{"formula": "MnGeO₃ ilmenite", "case": "-2% [0001] uniaxial strain", "xc": "GGA-PBEsol", "lattice constant a [Å]": 5.047, "c lattice constant [Å]": 14.09, "crystallographic density Dx [g/cm3]": 5.628, "avg. NN distance rNN [Å]": 1.925, "shortest O–neighbor distance in the first coordination shell [Å]": 1.890, "maximum first-shell bond length around oxygen [Å]": 2.067, "experiment": "unstrained MnGeO3 (ilmenite, R-3): a = 5.015, c = 14.331 Å; unstrained MnGeO3 (orthopyroxene, Pbca): density = 4.777 g/cm³ (calculated from lattice constants, X-ray diffraction)"}
{"formula": "MgLaRbO₃", "sg": "Imm2, #44", "case": "P = 2 GPa", "xc": "GGA-PBEsol", "lattice constant a [Å]": 3.562, "lattice parameter b [Å]": 4.062, "c lattice constant [Å]": 12.82, "crystallographic density Dx [g/cm3]": 5.314, "avg. NN distance rNN [Å]": 2.171, "mean distance d_avg of the 4 nearest atoms from the Mg site [Å]": 2.048}
{"formula": "ZnAl6SiN8", "sg": "Pm", "case": "-1.5% biaxial strain in the (010) plane", "xc": "GGA-PBE", "lattice constant a [Å]": 4.948, "lattice parameter b [Å]": 6.361, "c lattice constant [Å]": 5.305, "crystallographic density Dx [g/cm3]": 3.654, "avg. NN distance rNN [Å]": 1.838, "shortest Zn–neighbor distance in the first coordination shell [Å]": 2.026}
{"formula": "AgAuBr2", "sg": "P3m1", "case": "at 0.5 GPa", "xc": "PBE+D3(BJ)", "lattice constant a [Å]": 4.185, "c lattice constant [Å]": 13.63, "crystallographic density Dx [g/cm3]": 7.465, "avg. NN distance rNN [Å]": 2.749, "shortest Au–neighbor distance in the first coordination shell [Å]": 2.793, "maximum first-shell bond length around gold [Å]": 2.828}
{"formula": "MgSr₂BaGe₂O₈", "sg": "P3̄m1, #164", "xc": "GGA-PBE", "lattice constant a [Å]": 5.684, "c lattice constant [Å]": 7.191, "crystallographic density Dx [g/cm3]": 5.036, "avg. NN distance rNN [Å]": 1.951, "shortest Ba–neighbor distance in the first coordination shell [Å]": 2.859, "maximum first-shell bond length around barium [Å]": 2.859}
{"formula": "Ti₂SrBaO₆", "sg": "R3m, #160", "case": "+2% isotropic strain within the (0001) plane", "xc": "GGA-PBEsol", "lattice constant a [Å]": 5.696, "c lattice constant [Å]": 13.61, "crystallographic density Dx [g/cm3]": 5.427, "avg. NN distance rNN [Å]": 2.054, "shortest Ti–neighbor distance in the first coordination shell [Å]": 1.887, "maximum first-shell bond length around titanium [Å]": 2.117}
{"formula": "Pd", "sg": "Fm3̄m, #225", "xc": "GGA-PBE", "lattice constant a [Å]": 3.942, "crystallographic density Dx [g/cm3]": 11.54, "avg. NN distance rNN [Å]": 2.787, "min. NN distance for Pd [Å]": 2.787, "experiment": "a = 3.89 Å (fcc), density = 12.03 g/cm³ (fcc, 298 K)"}
{"formula": "diamond cubic Si", "sg": "Fd3̄m, #227", "xc": "GGA-PBE", "lattice constant a [Å]": 5.475, "crystallographic density Dx [g/cm3]": 2.273, "avg. NN distance rNN [Å]": 2.371, "min. NN distance for Si [Å]": 2.371, "experiment": "a = 5.42 Å (cubic), density = 2.32 g/cm³ (diamond, 295 K)"}
{"formula": "PtSnHfSe₆", "sg": "P3m1, #156", "case": "+1% [11̄00] uniaxial strain", "xc": "PBE+D3(BJ)", "lattice constant a [Å]": 3.791, "c lattice constant [Å]": 17.03, "crystallographic density Dx [g/cm3]": 7.613, "avg. NN distance rNN [Å]": 2.638, "shortest Se–neighbor distance in the first coordination shell [Å]": 2.524, "maximum first-shell bond length around selenium [Å]": 2.725}
{"formula": "MoTaS₄", "sg": "Pm, #6", "case": "+2.4% isotropic strain within the (001) plane", "xc": "PBE+D3(BJ)", "lattice constant a [Å]": 5.749, "lattice parameter b [Å]": 3.312, "c lattice constant [Å]": 6.125, "crystallographic density Dx [g/cm3]": 6.075, "avg. NN distance rNN [Å]": 2.437, "shortest Mo–neighbor distance in the first coordination shell [Å]": 2.432}
{"formula": "Al₂Ga₃Sb₅", "sg": "R3m, #160", "case": "+4.5% isotropic strain within the (0001) plane", "xc": "GGA-PBE", "lattice constant a [Å]": 4.599, "c lattice constant [Å]": 52.76, "crystallographic density Dx [g/cm3]": 4.495, "avg. NN distance rNN [Å]": 2.703, "shortest Al–neighbor distance in the first coordination shell [Å]": 2.700, "maximum first-shell bond length around aluminum [Å]": 2.778}
{"formula": "monoclinic InSe", "sg": "C2/m, #12", "case": "P = 0.5 GPa", "xc": "PBE+D3(BJ)", "remark": "doubtful: this method may have relaxed the cell to another structure than the given one", "lattice constant a [Å]": 12.17, "lattice parameter b [Å]": 4.132, "c lattice constant [Å]": 4.155, "crystallographic density Dx [g/cm3]": 6.568, "avg. NN distance rNN [Å]": 2.676, "shortest Se–neighbor distance in the first coordination shell [Å]": 2.676, "experiment": "InSe (phase not stated) at ambient pressure: density = 5560 kg/m³"}
{"formula": "CoK₆O₄", "sg": "P6₃mc, #186", "xc": "PBE+U", "lattice constant a [Å]": 8.592, "c lattice constant [Å]": 6.649}
{"formula": "WMoS2Se2", "sg": "P3m1", "case": "-4.5% biaxial strain in the (0001) plane", "xc": "PBE+D3(BJ)", "lattice constant a [Å]": 3.069, "c lattice constant [Å]": 12.62, "crystallographic density Dx [g/cm3]": 8.096, "avg. NN distance rNN [Å]": 2.422, "shortest Mo–neighbor distance in the first coordination shell [Å]": 2.374, "maximum first-shell bond length around molybdenum [Å]": 2.502}
{"formula": "Bi₂Se", "sg": "I4₁/amd, #141", "xc": "GGA-PBEsol", "lattice constant a [Å]": 8.172, "c lattice constant [Å]": 5.623, "crystallographic density Dx [g/cm3]": 8.789, "avg. NN distance rNN [Å]": 2.936, "shortest Bi–neighbor distance in the first coordination shell [Å]": 2.936, "maximum first-shell bond length around bismuth [Å]": 3.213}
{"formula": "Ga2SbAs", "sg": "P3m1", "case": "P3m1 order with 25% unlike pairs", "xc": "GGA-PBEsol", "lattice constant a [Å]": 4.155, "c lattice constant [Å]": 13.69, "crystallographic density Dx [g/cm3]": 5.453, "avg. NN distance rNN [Å]": 2.519}
{"formula": "Al₃CuNiCo", "sg": "Cmcm, #63", "xc": "r²SCAN", "lattice constant a [Å]": 4.134, "lattice parameter b [Å]": 8.449, "c lattice constant [Å]": 8.364, "crystallographic density Dx [g/cm3]": 5.959, "avg. NN distance rNN [Å]": 2.434}
{"formula": "Ti₂ZrN₃", "sg": "P3̄m1, #164", "case": "+3% isotropic strain within the (0001) plane", "xc": "GGA-PBEsol", "lattice constant a [Å]": 3.155, "c lattice constant [Å]": 7.321, "crystallographic density Dx [g/cm3]": 6.026, "avg. NN distance rNN [Å]": 2.177, "shortest Zr–neighbor distance in the first coordination shell [Å]": 2.251, "maximum first-shell bond length around zirconium [Å]": 2.251}
{"formula": "Cd2Zn2S3Se", "sg": "R3m", "case": "-1.5% uniaxial strain along [0001]", "xc": "r²SCAN", "lattice constant a [Å]": 4.023, "c lattice constant [Å]": 78.88, "crystallographic density Dx [g/cm3]": 4.782, "avg. NN distance rNN [Å]": 2.422, "shortest Cd–neighbor distance in the first coordination shell [Å]": 2.504, "maximum first-shell bond length around cadmium [Å]": 2.604}
{"formula": "rhombohedral double perovskite TaBiBa₂O₆", "xc": "GGA-PBE", "lattice constant a [Å]": 6.154, "c lattice constant [Å]": 14.87, "crystallographic density Dx [g/cm3]": 7.771, "avg. NN distance rNN [Å]": 2.198, "shortest Ta–neighbor distance in the first coordination shell [Å]": 2.014, "maximum first-shell bond length around tantalum [Å]": 2.014}
{"formula": "ZrVCN", "sg": "P4/mmm, #123", "xc": "GGA-PBEsol", "remark": "doubtful", "lattice constant a [Å]": 3.148, "c lattice constant [Å]": 4.310, "crystallographic density Dx [g/cm3]": 6.539, "avg. NN distance rNN [Å]": 2.155}
{"formula": "Sc2InGaO6", "sg": "R3", "case": "-3.6% biaxial strain in the (0001) plane", "xc": "GGA-PBEsol", "lattice constant a [Å]": 5.098, "c lattice constant [Å]": 14.67, "crystallographic density Dx [g/cm3]": 5.588, "avg. NN distance rNN [Å]": 1.988, "shortest O–neighbor distance in the first coordination shell [Å]": 1.936, "maximum first-shell bond length around oxygen [Å]": 2.262}
{"formula": "Sn₃TiMg₂O₁₀", "sg": "Cm, #8", "case": "+1.5% isotropic strain within the (001) plane", "xc": "LDA", "lattice constant a [Å]": 10.28, "lattice parameter b [Å]": 3.924, "c lattice constant [Å]": 9.997, "crystallographic density Dx [g/cm3]": 5.045, "avg. NN distance rNN [Å]": 1.980, "shortest O–neighbor distance in the first coordination shell [Å]": 1.843}
{"formula": "WZrGe₄", "sg": "P2, #3", "case": "+1% isotropic strain within the (001) plane", "xc": "GGA-PBE", "lattice constant a [Å]": 6.940, "lattice parameter b [Å]": 5.077, "c lattice constant [Å]": 8.680, "crystallographic density Dx [g/cm3]": 9.214, "avg. NN distance rNN [Å]": 2.690, "shortest W–neighbor distance in the first coordination shell [Å]": 2.676}